DFT results

compound & symmetry & case & experiment & theory & remark & result \\
\hline
B2 Fe5 Ge1 & I4/mcm & double counting: fixed, kelvin: 600 & - & PBEsol+DMFT at 600 K with a fixed double counting & - & magnetic ions' share of the states at the poorer edge of the gap by DMFT, taken as 0 if there is no gap or a wide band sets it 0.00 % \\
Au7 Cu1 O24 Se8 & P1 & - & - & optB86b-vdW & - & volume 15.4 Å³ per atom \\
Hf1 Li2 N3 Sc1 & P2/m & - & - & r2SCAN & - & density 6.43 g/cm³; energy above competing phases 3 meV/atom; cohesive energy 5.58 eV/atom \\
Al2 Cr4 O9 & P3̄c1 & - & - & HSE06 & - & largest atomic moment 2.44 μB; lead of parallel spins over the best other order -68 meV per magnetic atom \\
Se2 Si1 Sr4 & I4̄2d & - & - & r2SCAN & - & volume 31.0 Å³ per atom \\
N3 Sc1 Ti5(001) & C2/m & - & - & r2SCAN & - & work function 3.35 eV \\
Cu5 In1 Se8 Si2 & P1 & - & - & r²SCANh & - & calculated band gap with spin-orbit coupling 1.02 eV; density 5.38 g/cm³; energy above competing phases 18 meV/atom \\
Na1 P1 Sn1 & R3̄m & - & - & r²SCAN+rVV10 & - & formation energy -0.39 eV per atom \\
Pd1 Ta1 W2 & P4/nmm & - & - & r2SCAN & - & formation energy -0.20 eV per atom \\
Ac1 O1(101̄4) & R3̄m & - & - & r²SCAN+rVV10 & - & surface energy 0.68 J/m² \\
Al10 Ni16 P2 Tl1 & P4/mmm & - & - & r2SCAN & - & density 6.61 g/cm³; cohesive energy 4.64 eV/atom; states at Fermi level 0.561 per eV per atom \\
Th3TiN4 & Pmmm & dilute O solute & - & r2SCAN & - & heat of solution of O on N's site -5.25 eV; heat of solution of O on N's site at saturation 0.77 eV; change of volume by one atom of O on N's site -1.3 Å³ \\
Cs2 Mg2 O12 Pt1 Sb2 Ti1 & P1̄ & - & - & r2SCAN & - & net magnetic moment 0.00 μB per atom \\
Cu2HgIn2S5 & Cm & - & - & HSE06 & - & formation energy -0.55 eV per atom \\
Hf5 Pd16 Sc1 Si7 & I4mm & - & - & r2SCAN & - & volume 15.3 Å³ per atom \\
Ga2 Ir1 Zn1 & P4₂/mnm & - & - & HSE06 & - & net magnetic moment 0.00 μB per atom \\
F6 Ta1 Tl1 & R3̄ & - & - & r²SCANh & - & calculated band gap 6.29 eV \\
Ba2Sn3O8 & C2/m & - & - & r2SCAN & - & bulk modulus 106 GPa \\
As4 Ba2 Fe2 O11 & I4/mcm & - & - & r²SCAN+U & - & shear modulus 35 GPa; Young's modulus 88 GPa \\
Zr4V4Ge3Si & P4mm & - & - & r2SCAN & - & formation energy -0.77 eV per atom \\
Li7Ta11N16 & P2/m & - & - & r2SCAN & - & density 11.28 g/cm³; energy above competing phases 37 meV/atom; cohesive energy 6.42 eV/atom; states at Fermi level 0.17 per eV per atom \\
Bi15 O8 Se16 Tc1 & P4mm & - & - & r²SCAN+rVV10 & - & formation energy -0.70 eV per atom \\
Al2 As3 In1 & Cmc2₁ & - & - & r2SCAN & - & hole mass in the heaviest direction 1.09 mₑ; holes' distance to the next band at their edge 0.01 eV; holes' least distance to the next band, among the states near their edge 0.00 eV; distance from the holes' edge to the other spin's 0.00 eV \\
Cu1 In2 K1 S4 & I4̄2m & - & - & r²SCAN+rVV10 & - & volume 25.2 Å³ per atom \\
Fe1 Mg1 O2 & Pmma & - & - & r²SCAN+U & - & net magnetic moment 0.00 μB per atom \\
S1 Si1 Te1 & P2₁/c & - & - & r²SCAN+rVV10 & - & net magnetic moment 0.00 μB per atom \\
Li2CuPO4 & P3221 & - & - & r2SCAN & - & hole self-trapping energy 1.11 eV; depth of the self-trapped hole's level 2.34 eV \\
CsCl-type RhIn(210) & Pm3̄m & - & - & r²SCAN+rVV10 & - & surface energy 1.76 J/m² \\
dysprosium sesquioxide & P3̄m1 & - & Dy2O3 (Ia-3): band gap 4.8 eV & HSE06 & 4f levels left out & calculated least direct gap 6.03 eV \\
KCuO & Cmcm & - & - & HSE06 & - & calculated band gap 2.56 eV \\
Cu5 Te5 Tl2 & Cmcm & - & - & PBEsol & - & shear modulus 14 GPa; Young's modulus 37 GPa \\
Mg2In2Se5 & Pm & - & - & r²SCAN+rVV10 & - & volume 25.7 Å³ per atom \\